Calculated properties

The point defect V<sub>Ru</sub><sup>0</sup> in Pd<sub>2</sub>Rh<sub>5</sub>Ru in I4/mmm (32-atom cell) was studied in HSE06 hybrid DFT, where its near-Fermi-level density of states (DOS, window half-width ≈ 0.4 eV) equals 0.958 states/eV per atom.
Within DFT (PBEsol), L21 InPd<sub>2</sub>Tm is found to have a near-Fermi-level density of states (DOS, window half-width ≈ 0.4 eV) of 2.078 states/eV per atom, a spin polarization near the Fermi level of -75.49 % and a largest single-site spin moment (m<sub>max</sub>) of 1.454 μ_B.
The point defect Nb<sub>Ta</sub><sup>0</sup> in Mo<sub>5</sub>Nb<sub>4</sub>Ta in P4/mmm (40-atom cell) was studied in r2SCAN+SOC, where its near-Fermi-level density of states (DOS, window half-width ≈ 0.4 eV) equals 0.701 states/eV per atom.
Within DFT (PBEsol), the point defect Hf<sub>Sc</sub> in AlPt<sub>3</sub>Sc<sub>2</sub> in R-3m (25% Hf) is found to have a near-Fermi-level density of states (DOS, window half-width ≈ 0.4 eV) of 0.602 states/eV per atom.
Within HSE06 hybrid DFT, a neutral C interstitial in SrMg2In9 in P4/mmm (24-atom cell) is found to have a near-Fermi-level density of states (DOS, window half-width ≈ 0.4 eV) of 0.361 states/eV per atom.
Within MS2, the point defect V<sub>Ru</sub><sup>0</sup> (12-fold site) in P<sub>4</sub>Ru<sub>6</sub>Y in P-6m2 (33-atom cell) (remark: doubtful: the average over energy may be far from the value at the Fermi level itself, and can even change the other way) is found to have a near-Fermi-level density of states (DOS, window half-width ≈ 0.4 eV) of 0.458 states/eV per atom.
Within rVV10, S<sub>5</sub>TeTi<sub>3</sub> in P3m1 is found to have a near-Fermi-level density of states (DOS, window half-width ≈ 0.4 eV) of 0.437 states/eV per atom.
The point defect H<sub>i</sub><sup>0</sup> in RuSi<sub>3</sub>Th in I4mm (25-atom cell) was studied in r2SCAN+SOC, where its near-Fermi-level density of states (DOS, window half-width ≈ 0.4 eV) equals 0.332 states/eV per atom.